Computed values

[PBE+D3(BJ)] hexagonal WVO₄ in P6̄m2, no. 187: crystallographic density Dx = 7.497 g/cm3, average nearest-neighbor distance = 2.002 Å, a-axis lattice constant = 2.793 Å, c-axis length = 9.795 Å, mean distance d_avg of the 3 nearest atoms from the O site = 2.002 Å
[GGA-PBEsol] β-NiAl: crystallographic density Dx = 6.037 g/cm3, average nearest-neighbor distance = 2.483 Å, a-axis lattice constant = 2.867 Å, mean distance d_avg of the 8 nearest atoms from the Ni site = 2.483 Å; vs expt.: density 5.9 g/cm³ (B2), a = 2.88 Å (B2, kappa-iii precipitate in cast nickel-aluminium bronze)
[GGA-PBE] LiYHf2O6 in P4/mmm: crystallographic density Dx = 6.809 g/cm3, average nearest-neighbor distance = 2.188 Å, a-axis lattice constant = 4.033 Å, c-axis length = 8.226 Å, mean distance d_avg of the 12 nearest atoms from the Li site = 3.029 Å
[PBE+D3(BJ)] W3TiSe5Te3 in Pm: crystallographic density Dx = 8.829 g/cm3, average nearest-neighbor distance = 2.583 Å, a-axis lattice constant = 5.914 Å, b-axis length = 3.393 Å, c-axis length = 12.91 Å, β (conventional cell) = 90.14 degrees
[GGA-PBEsol] hexagonal OsSi in P6₃/mmc, no. 194, initialized in the NiAs-type phase: crystallographic density Dx = 12.54 g/cm3, average nearest-neighbor distance = 2.438 Å, a-axis lattice constant = 3.378 Å, c-axis length = 5.852 Å, shortest distance between osmium and a neighbouring atom = 2.438 Å; vs expt.: OsSi (FeSi type, P213): density 13.71 g/cm³
[GGA-PBE] tetragonal Sr₂IrPdO₆ in I4/m, no. 87 (remark: doubtful): crystallographic density Dx = 7.112 g/cm3, c-axis length = 9.119 Å, mean distance d_avg of the 6 nearest atoms from the Pd site = 2.219 Å
[PBE+D3(BJ)] HfSnSe4 in P-3m1: crystallographic density Dx = 6.772 g/cm3, average nearest-neighbor distance = 2.696 Å, a-axis lattice constant = 3.774 Å, c-axis length = 12.19 Å, mean distance d_avg of the 6 nearest atoms from the Hf site = 2.682 Å
[GGA-PBEsol] rhombohedral Cd₃In₂O₆ in R3m, no. 160: crystallographic density Dx = 6.736 g/cm3, average nearest-neighbor distance = 2.157 Å, a-axis lattice constant = 3.546 Å, c-axis length = 45.02 Å, average distance from the In site to the atoms in its nearest-neighbour shell = 2.183 Å
[GGA-PBE] ZnGePAs in I212121: crystallographic density Dx = 4.613 g/cm3, average nearest-neighbor distance = 2.404 Å, a-axis lattice constant = 5.596 Å, b-axis length = 5.643 Å, c-axis length = 11.12 Å, mean distance d_avg of the 4 nearest atoms from the Ge site = 2.420 Å
[GGA-PBE] tetragonal Pb₂SSe in P4/mmm, no. 123: crystallographic density Dx = 7.616 g/cm3, average nearest-neighbor distance = 3.056 Å, a-axis lattice constant = 4.321 Å, c-axis length = 6.135 Å, shortest distance between lead and a neighbouring atom = 3.056 Å
[GGA-PBE] TaNbS5 in I4mm: crystallographic density Dx = 2.987 g/cm3, average nearest-neighbor distance = 2.331 Å, a-axis lattice constant = 6.498 Å, c-axis length = 11.43 Å, mean distance d_avg of the 2 nearest atoms from the S site = 2.351 Å
[r²SCAN] monoclinic NbTi₅C₂N₂ in C2, no. 5: crystallographic density Dx = 5.425 g/cm3, average nearest-neighbor distance = 2.099 Å, a-axis lattice constant = 9.106 Å, b-axis length = 5.290 Å, c-axis length = 5.761 Å, β (conventional cell) = 122.0 degrees
[GGA-PBEsol] P3-type NaCoO₂: crystallographic density Dx = 5.028 g/cm3, average nearest-neighbor distance = 2.019 Å, a-axis lattice constant = 2.873 Å, c-axis length = 15.79 Å, shortest distance between cobalt and a neighbouring atom = 1.921 Å
[GGA-PBE] rhombohedral TaW in R3̄m, no. 166: crystallographic density Dx = 17.21 g/cm3, average nearest-neighbor distance = 2.848 Å, a-axis lattice constant = 2.848 Å, c-axis length = 15.04 Å, shortest distance between tungsten and a neighbouring atom = 2.848 Å
[GGA-PBEsol] orthorhombic Sc₂AuGaGe₂ in Pmm2, no. 25: crystallographic density Dx = 7.909 g/cm3, average nearest-neighbor distance = 2.625 Å, a-axis lattice constant = 3.228 Å, b-axis length = 4.383 Å, c-axis length = 7.446 Å, mean distance d_avg of the 3 nearest atoms from the Ga site = 2.492 Å
[GGA-PBEsol] Ga3ScO6 in R3: crystallographic density Dx = 5.702 g/cm3, average nearest-neighbor distance = 1.946 Å, a-axis lattice constant = 5.084 Å, c-axis length = 13.67 Å, mean distance d_avg of the 6 nearest atoms from the Ga site = 2.015 Å
[rev-vdW-DF2] trigonal SnTiTe₄ in P3̄m1, no. 164: crystallographic density Dx = 6.341 g/cm3, average nearest-neighbor distance = 2.878 Å, a-axis lattice constant = 3.974 Å, c-axis length = 12.96 Å, mean distance d_avg of the 6 nearest atoms from the Sn site = 2.946 Å
[GGA-PBE] Ag2Au7Sn2Bi in P3m1: crystallographic density Dx = 13.97 g/cm3, average nearest-neighbor distance = 2.917 Å, a-axis lattice constant = 4.828 Å, c-axis length = 12.02 Å, mean distance d_avg of the 14 nearest atoms from the Au site = 3.176 Å
[LDA] cubic NaTaO3 in Pm-3m, +2% biaxial strain in the (001) plane: crystallographic density Dx = 6.689 g/cm3, average nearest-neighbor distance = 2.140 Å, minimum first-shell distance around Na = 2.795 Å, distance from sodium to the furthest atom in its first coordination sphere = 2.831 Å, out-of-plane strain ε⊥ for the (001) orientation = -0.572 %; vs expt.: unstrained NaTaO3 (Pnma): density 7.127 g/cm³ (single crystal)
[GGA-PBE] ZrSiC2 in P3m1, P3m1 order with 12% unlike pairs: crystallographic density Dx = 4.436 g/cm3, average nearest-neighbor distance = 2.003 Å, a-axis lattice constant = 3.330 Å, c-axis length = 22.35 Å
[GGA-PBEsol] bixbyite Sc₂O₃: crystallographic density Dx = 3.907 g/cm3, average nearest-neighbor distance = 2.080 Å, a-axis lattice constant = 9.788 Å, mean distance d_avg of the 6 nearest atoms from the Sc site = 2.109 Å; vs expt.: density 3.864 g/cm³ (powder, given as specific gravity), a = 9.845 Å (cubic)
[PBE+D3(BJ)] Te in C2/m: crystallographic density Dx = 6.752 g/cm3, average nearest-neighbor distance = 3.128 Å, a-axis lattice constant = 7.651 Å, b-axis length = 4.447 Å, c-axis length = 5.533 Å, β (conventional cell) = 90.24 degrees; vs expt.: Te (amorphous): density 6 g/cm³ (293 K)
[PBE+D3(BJ)] VTaSe4 in P-6m2, spins alternating (0001) planes: crystallographic density Dx = 7.438 g/cm3, average nearest-neighbor distance = 2.543 Å
[GGA-PBE] tetragonal Pt₂Cu₂Al in I4/mmm, no. 139: crystallographic density Dx = 13.14 g/cm3, average nearest-neighbor distance = 2.572 Å, a-axis lattice constant = 2.870 Å, c-axis length = 16.69 Å, mean distance d_avg of the 8 nearest atoms from the Pt site = 2.660 Å
[GGA-PBE] rock-salt SnSe in Fm-3m: crystallographic density Dx = 5.932 g/cm3, average nearest-neighbor distance = 3.024 Å, a-axis lattice constant = 6.049 Å, mean distance d_avg of the 6 nearest atoms from the Se site = 3.024 Å; vs expt.: a = 6.02 Å (cF8); SnSe (Pnma): density 6.179 g/cm³
[GGA-PBE] TiW3CN3 in P3m1: crystallographic density Dx = 13.13 g/cm3, average nearest-neighbor distance = 2.157 Å, a-axis lattice constant = 2.881 Å, c-axis length = 11.49 Å, mean distance d_avg of the 6 nearest atoms from the W site = 2.198 Å
[GGA-PBEsol] rutile WO2 in P42/mnm: crystallographic density Dx = 10.92 g/cm3, average nearest-neighbor distance = 1.966 Å, c-axis length = 2.675 Å; vs expt.: WO2 (monoclinic, P21/c): density 10.82 g/cm³ (X-ray density)
[GGA-PBE] hexagonal WPb₂ in P6₂22, no. 180: crystallographic density Dx = 14.58 g/cm3, average nearest-neighbor distance = 2.992 Å, a-axis lattice constant = 5.565 Å, c-axis length = 7.621 Å, mean distance d_avg of the 10 nearest atoms from the Pb site = 3.133 Å
[r²SCAN] monoclinic Cd₅PbTe₆ in C2/m, no. 12: crystallographic density Dx = 7.294 g/cm3, average nearest-neighbor distance = 3.037 Å, a-axis lattice constant = 22.59 Å, b-axis length = 4.353 Å, c-axis length = 7.530 Å, β (conventional cell) = 109.3 degrees
[PBE+D3(BJ)] SnTiS2Te2 in Pm: crystallographic density Dx = 5.367 g/cm3, average nearest-neighbor distance = 2.568 Å, a-axis lattice constant = 6.229 Å, b-axis length = 3.608 Å, c-axis length = 6.698 Å, β (conventional cell) = 92.75 degrees
[GGA-PBE] ilmenite-type ZnSnO3 in R-3: crystallographic density Dx = 6.458 g/cm3, average nearest-neighbor distance = 2.058 Å, a-axis lattice constant = 5.378 Å, c-axis length = 14.29 Å, mean distance d_avg of the 6 nearest atoms from the Sn site = 2.109 Å; vs expt.: a = 5.284, c = 14.091 Å (ilmenite, powder X-ray diffraction)
[GGA-PBEsol] orthorhombic BAlN₂ in Pmn2₁, no. 31: crystallographic density Dx = 3.415 g/cm3, average nearest-neighbor distance = 1.636 Å, a-axis lattice constant = 2.821 Å, b-axis length = 5.044 Å, c-axis length = 4.498 Å, mean distance d_avg of the 4 nearest atoms from the B site = 1.636 Å